Computed values

bare cubic TaN(100), distorted, surface Ta atom (bonded to H and 5 N; 0.6 Å below the adsorbate-free surface's top heavy atom; one of 4 alike) beside reacted SiH4 (split into SiH2 (on N and Ta) and 2 × H (on Ta)), coverage 0.65 per nm² by PBEsol ΔSCF on r2SCAN+rVV10 geometries (remark: its lab check passed, but had no case like this; the thin slab distorts; the surface is metastable, as it has a lower form; the slab is probably too thin, so it may be 0.4 eV off; other products may be lower) → XPS chemical shift of Ta 4f7/2 from the substrate component -0.39 eV